Simulation summary

We ran r2SCAN+rVV10 on the palladium molybdenum telluride PdMo₆Te₆ (space group C2) and found that its theoretical monolayer band gap is 0.00 eV.

When a (0001) slab of La-Pt compound LaPt₅ (space group P6/mmm) (outermost layer 3 Pt, subsurface LaPt₂ and, on the other side, outermost layer LaPt₂, subsurface 3 Pt) is calculated with r²SCAN, the surface energy γ̄ (mean of top and bottom surfaces) is 1.88 J/m^2 and the mean tensile surface stress averaged over in-plane directions is 2.2 N/m.

We ran r2SCAN with HSE06 band edges on a Li substitutional on Zn in silver zinc gallium sulfide AgZn₃GaS₅ (space group P1) (Wyckoff 1a (0.01, 0.79, 0.41), at the chemical potential limit that most favors the defect) (remark: further charges may be stable) and found that its ΔHf (EF = E_VBM + Eg/2) is -0.16 eV.

When a Si monovacancy in Cu₂BeSiS₄ (space group I4̄2m) is calculated with HSE06 (remark: further charges may be stable), the E(0/-1) - E_VBM is 0.72 eV, the E_CBM - E(0/-1) is 1.99 eV, the E(-1/-2) - E_VBM is 1.17 eV, the E_CBM - E(-1/-2) is 1.54 eV, the E(-2/-3) - E_VBM is 1.60 eV and the E_CBM - E(-2/-3) is 1.11 eV.

We ran HSE06 on the (111) surface of Fe2TiSi (space group Fm-3m) (ending in Ti over Fe, from the bulk band edges) and found that its ionization potential (IP) is 3.4 eV.

We ran DD-RSH-CAM on interstitial H in SrBi₆O₄(PO₄)₄ (space group P1̄) and found that its E(+1/-1) - E_VBM is 4.52 eV and its E_CBM - E(+1/-1) is 1.53 eV.

We ran r2SCAN+rVV10 with HSE06 band edges on interstitial H in niobium selenide Nb₂Se₉ (space group P1̄) and found that its number of unpaired electrons in the 0 charge state is 1 and its number of unpaired electrons in the -1 charge state is 0.00.

When a (100) slab of vanadium molybdenum oxide VMo₂O₆ (space group P4₂/mnm) (outermost layer 3 O, subsurface VMo₂) is calculated with r²SCAN, the electron work function is 5.8 eV.

We ran r2SCAN with HSE06 band edges on a Zr substitutional on La in lanthanum oxytelluride (space group I4/mmm) and found that its E(+1/0) - E_VBM is 1.82 eV, its E_CBM - E(+1/0) is 0.95 eV, its E(0/-1) - E_VBM is 2.74 eV and its E_CBM - E(0/-1) is 0.04 eV.

We ran RPA+ on HSE06's orbitals on Znᵢ migration in magnesium monoxide (q = +2) (remark: this method missed its lab check) and found that its migration energy for three-dimensional diffusion is 0.92 eV.

We ran HSE06 on an Al substitutional on Ga adjacent to a F substitutional on O in beta-gallia (space group C2/m) and found that its Eb (positive = bound) for Fermi level at the host's own trapped hole's level is 0.00 eV, its Eb (positive = bound) for Fermi energy at mid-gap is 0.00 eV, its Eb (positive = bound) for Fermi energy at the conduction band edge is 0.00 eV and its Eb (positive = bound) for neutral defects is 0.00 eV.

We ran r²SCAN on a (201̄) slab of Fe-Ni compound FeNi (space group C2/m) (outermost layer Ni, subsurface Fe) and found that its surface energy σ is 2.6 J/m^2.

When a (100) slab of titanium tin oxide TiSn₇O₁₆ (space group Immm) (outermost layer 4 O, subsurface TiSn₇O₈) is calculated with r²SCAN, the surface energy σ is 1.3 J/m^2.

When a Dy substitutional on Zn in Zn₂TeSe (space group I4̄2d) is calculated with r2SCAN+rVV10 with HSE06 band edges (remark: further charges may be stable; 4f levels left out), the E(+1/-1) - E_VBM is 2.17 eV and the E_CBM - E(+1/-1) is 0.11 eV.

We ran r2SCAN with HSE06 band edges on a Mg monovacancy in Mg₂SnSiP₄ (space group I4̄) (2c position, (x, y, z) = (0, 0.5, 0.25), growth chemical potentials minimizing the defect's E_form) (remark: further charges may be stable) and found that its ΔHf (EF = E_VBM + Eg/2) is 2.52 eV.

When the (21-30) surface of wurtzite ZnSe (space group P63mc) (ending in ZnSe over ZnSe, from the bulk band edges) is calculated with r²SCAN, the ionization potential (IP) is 5.9 eV. Experiment gives ZnSe (phase not stated) an ionisation energy of 6.82 eV (photothreshold).

We ran r²SCAN on the (001) surface of Au4Ga3 (space group I4/mmm) (ending in Ga over Au) and found that its electron work function is 4.5 eV.

When Znᵢ migration in SiGe (space group F4̄3m) (ordered zinc-blende, q = +2) is calculated with r²SCAN, the migration barrier in all three dimensions is 0.33 eV.

When La₆As₅Se (010) (space group C2/m) (outermost layer La₂As₂, subsurface La₂As₂ and, on the other side, outermost layer La₂AsSe, subsurface La₂As₂) is calculated with r2SCAN+rVV10, the surface energy γ̄ (mean of top and bottom surfaces) is 1.31 J/m^2 and the mean tensile surface stress averaged over in-plane directions is 0.9 N/m.

When the (0001) surface of ZnFeIrO6 (space group P-31c) (ending in Zn over 3 O, from the bulk band edges) is calculated with r²SCAN, the CBM depth below vacuum is 4.9 eV.

When In4Sn3O12 (space group P1) is calculated with r2SCAN with HSE06 band edges, the p-type Fermi-level pinning energy relative to the valence band maximum is 2.25 eV and the n-type Fermi-level limit below the conduction band edge is -0.65 eV.

When a (101̄0) slab of zirconium tin boride Zr₅Sn₃B (space group P6₃/mcm) (outermost layer Sn, subsurface Zr) is calculated with r²SCAN, the electron work function is 4.3 eV.

We ran r²SCAN on elemental thallium (0001) (space group P6₃/mmc) (outermost layer Tl, subsurface Tl) and found that its surface energy σ is 0.4 J/m^2. Measurements on Tl (phase not stated) find a mean surface energy of 0.562 J/m² (525 to 559 K).

When Cu vacancy in CuBO2 (space group I-42d) (in the growth that favours it most) is calculated with r2SCAN with HSE06 band edges (remark: further charges may be stable; Its formation energy is below zero at every Fermi level, so either the crystal takes up this defect in bulk, or a competing phase that would limit it isn't listed), the formation energy in the 0 charge state with the Fermi level at the valence band maximum is -1.13 eV and the formation energy in the -1 charge state with the Fermi level at the valence band maximum is -0.02 eV.